Formula	Case	Theory	Remark	Electronic energy of the triplet relative to the quintet [eV]
gaseous Ru(OAc)⁻	quintet, anion of: (acetato)ruthenium	ωB97M-V//ωB97X-D3(BJ)	the triplet is spin-contaminated, so the true gap may differ much	0.21